Calculated properties

Compound, Space group, Case, Functional, Volume [Å³ per atom]
Pt6Si5, No. 11, -2% axial strain in the [010] direction, r2SCAN, 15.2
ZnCdSeTe, No. 156, -, PET-OMat-S (machine-learned potential), 29.8